Computed values

According to ωB97X-D3(BJ), gaseous Ir(SiH3)2Cp has a dipole moment of 5.13 D. At the B3LYP-D4/C-PCM with 12 explicit outer waters level, aqueous [Hf(SO4)2(H2O)4] (dodecahedral, singlet, ligand bound by 4 sulfuryl O; ligand, in any protonation state: sulfate) shows a mean bond length from Hf to the ligand's sulfuryl O of 2.242 Å, a mean Hf–O(aqua) distance of 2.195 Å, a number of solute–outer water hydrogen bonds with the solute as donor of 6 and a hydrogen-bond number NHB (donor: outer waters, acceptor: solute) of 7. According to r2SCAN+rVV10 on rescaled PBEsol geometries, a foreign Mn atom on the (111) crystal face of Cu (space group Fm3̄m) (with respect to substitutional Mn on a mid-terrace top-layer Cu site, unreconstructed stepped (332) surface with 11.7 Å wide terraces separated by close-packed, {111}-microfaceted B steps, one Mn every 7.6 Å along the step direction) (remark: not checked against measurements; a single point with large forces left, so relaxing it would change the energy) has a site energy E_site of an impurity substituting for a host Cu atom in the step-edge row of -0.04 eV, a substitutional site energy at a surface-layer Cu position at the step bottom of 0.12 eV, an energy of the adatom site at the step, with the extra Cu atom at its bulk chemical potential of 0.28 eV and an E_site (solute adatom on the terrace, μ_Cu = E_bulk per atom) of 0.86 eV. At the DFT (r2SCAN) level, Pt incorporated on the Ge sublattice in ordered Ge₀.₂₅Si₀.₇₅ (space group P4̄m2) (ordered phase of the alloy) shows a r_min(Pt–Si), charge state q = +1 of 2.35 Å, a Pt displacement from the ideal lattice site, charge state +1 of 0.04 Å, a r_min(Pt–Si), charge state q = 0 of 2.34 Å, a Pt displacement from the ideal lattice site, charge state 0 of 0.03 Å, a r_min(Pt–Si), charge state q = -1 of 2.32 Å and a Pt displacement from the ideal lattice site, charge state -1 of 0.03 Å.